Calculated properties

formula & symmetry & system & functional & remark & result \\
\hline
silicon (001) (clean, 2x1 reconstruction) & - & band of the symmetric Sn-H stretch of SnH2 bonded to Ge (one mode per cell) at the reacting site after the step SnH4(g) → SnH3* + H* (at neighbouring atoms of two dimers in one row (bare Si and bare Ge)), simulation cell of 2.4 nm² & PBEsol & the product may have lower forms & harmonic wavenumber 1816 cm-1 \\
the gas-phase abstraction Al(CH3CH(CH3)O)(CH3)2 + CF3 → Al(CH3C(CH3)O)(CH3)2 + CHF3 & - & - & transition-state theory with Eckart tunneling on ωB97M-V//ωB97X-D3(BJ) & - & log10 of the rate constant in cm³ molecule⁻¹ s⁻¹ (100 °C, high-pressure limit) -16.1; log10 of the rate constant in cm³ molecule⁻¹ s⁻¹ (200 °C, high-pressure limit) -15.9; log10 of the rate constant in cm³ molecule⁻¹ s⁻¹ (300 °C, high-pressure limit) -15.7; log10 of the rate constant in cm³ molecule⁻¹ s⁻¹ (400 °C, high-pressure limit) -15.5 \\
Al(iPr-amd)(C2H5)2 adsorbed on Al/Cu-terminated θ-CuAl2(101) & - & iPr-amd: N,N'-diisopropylacetamidinate & rev-vdW-DF2 & - & longest C-N bond length within the adsorbate 1.50 Å; Al-N bond length within the adsorbate 2.10 Å \\
rutile TiO2 & P42/mnm & Cu on Ti's site, net spin 2 μB at charge -1 and 1 μB at charge -2 & r²SCAN & depends on the cell's size; the host also self-traps holes; from an extrapolated curve; such barriers missed their lab check, and real ones can be far lower & classical capture barrier from the configuration-coordinate curves (hole capture at charge -2) 0.00 eV \\
GaN & - & pair made of an Al-on-Ga substitution and a Be-on-Ga substitution, spin-polarized, total moment 1 μB at charge state 0 and 0 μB at charge state -1 & HISS & - & mass-weighted displacement ΔQ between the charge states (0/-1) 2.86 amu^½ Å; largest displacement of an atom between the charge states (0/-1) 0.48 Å \\
Bi3SbTe6 & R-3m & B at an interstitial site, ordered phase of the alloy & DD-RSH-CAM & a lower state may be missing; spin-orbit coupling matters here, and is left out; a charge may not be stable; this method missed its lab check & transition level above valence band (+3/+1) 0.26 eV; transition level below conduction band (+3/+1) 0.30 eV \\
α-cristobalite SiO2(101) slab bearing 4.9 single silanols (≡Si-OH) per square nanometer of surface & - & band of the O-H stretch of OH bonded to La (one mode per cell) at the reacting site after the step La-O-H* + HfCl4 → La-O-HfCl3* + HCl (earlier: LaCp3 binds at O-H and loses Cp as CpH, then H2O replaces the grafted group's Cp with OH, releasing CpH (twice)), simulation cell of 1.6 nm² & rev-vdW-DF2 & not checked against measurements; the product may have lower forms & infrared intensity (per cell, field normal to the surface) 29 km/mol \\
hydroxylated (0001) surface of wurtzite ZnO with 5.6 bridging OH groups per nm² & - & O atom (in HO2; bonded to H and O, and to Zn of the surface; donating an H bond to O) of the adsorbed product of the step OH* + H2O2 → OOH* + H2O, θ = 0.92 nm⁻² & r2SCAN ΔSCF on r2SCAN+rVV10 geometries & the slab has an unscreened polarization field; the product may have lower forms; less sure, as electrons probably drifted into a level that the hole pulls down & final-state (screening) part of the O 1s shift (relative to the substrate's own line) 0.79 eV \\
gas-phase protolysis Rh(MeCp)(chd) + HBr → Rh(chd)Br + MeCpH & - & MeCpH: 1-methylcyclopentadiene, chd: 1,3-cyclohexadiene & r2SCAN-D4//ωB97X-D3(BJ) & the same calculation in ωB97M-V missed its lab check on transition metals' reaction enthalpies & reaction enthalpy at 298 K 65.4 kJ/mol \\
Pd2Al3 & P-3m1 & O at a vacancy of Pd near Pd on Al's site, replacing one 2d Al atom & r2SCAN + defect scattering theory & not checked against measurements & residual resistivity in the dilute limit (averaged over directions) 28.8 μΩ cm per at.%; residual resistivity in the dilute limit (along a) 23.9 μΩ cm per at.%; residual resistivity in the dilute limit (along c) 38.4 μΩ cm per at.% \\
a shorted capacitor of wurtzite Al0.67Sc0.33N (0001) between Pt(111) electrodes & - & 8 cation planes thick, ordered alloy with zigzag chains of the rarer cation, fcc Pt strained to fit the film, abrupt single-domain model, polarized from bottom to top, with one N vacancy in the outermost layer at the top interface, one per 55 Å², neutral cell, planes counted from the interface that the polarization points away from & r2SCAN+rVV10 & not checked against measurements & defect-induced band shift relative to the Fermi level in cation plane 7 -0.64 eV; defect-induced band shift relative to the Fermi level in cation plane 8 -0.57 eV \\
the first transition state in the aqueous cleavage of the Si-O bond of Si(OH)2F-OSi(OH)3 (a cluster model of SiO2) by water (helped by HF) & - & 3 further explicit waters, etchant at 1 mol/L, associative path; at this point: Si-O forms and H transfer & ωB97M-V/SMD//B3LYP-D4 & - & Si-O Wiberg bond order (bond to the leaving group) 0.67; intrinsic atomic orbital charge on the central Si 1.93 e; intrinsic atomic orbital charge on the leaving O -1.02 e; Si-O Wiberg bond order (forming bond) 0.43 \\
amorphous In-Zn oxide (In:Zn = 1:1) & - & In atom (neighbours O at 2.13, 2.14, 2.15, 2.15, 2.27 and 2.51 Å; nearest metal In at 3.24 Å; 2.68 Å from the defect) at interstitial H (charge +1; as a hydroxyl; nearest metals In at 2.6 Å, In at 2.7 Å, In at 2.7 Å, In at 2.8 Å and In at 2.9 Å) & LAK on r2SCAN geometries & such values missed their lab check, which had only other elements; a learned potential made the glass & quadrupole coupling C_Q of ¹¹⁵In 224 MHz; field-gradient asymmetry η 0.55 \\
aqueous [Ru(NH3)2(H2O)4] complex with a net charge of +4 & - & octahedral structure, 2S + 1 = 3 & B3LYP-D4/C-PCM with 12 explicit outer waters & - & mean bond length from Ru to ammonia 2.069 Å; mean bond length from Ru to water 1.997 Å; number of hydrogen bonds donated to the outer waters 13; number of hydrogen bonds accepted from the outer waters 0.00 \\
gaseous InMe2(NC4H8) & - & name: dimethyl(pyrrolidino)indium & G0W0@ωB97X-D3(BJ)//ωB97X-D3(BJ) & - & binding energy of occupied level 1 (counted from the highest, with levels of like energy grouped) 7.7 eV \\
Langmuir–Hinshelwood step SiH4* + Cl* → SiH3* + HCl* on the (321) surface of Mo precovered with 7.2 Cl per nm² & - & A = 1.11 nm² & harmonic transition-state theory on RPBE//rev-vdW-DF2 & the barrier may be far too high, as the path may not begin at the reactant's lowest pose; the layer rearranges into a higher form than its reference, and a lower one may exist; the path's real top is probably higher; a lower path, on which other bonds change too, may exist; only an estimate, as no saddle converged & log10 of the backward rate constant in s⁻¹ (300 °C, per site at unit coverages) -17.0 \\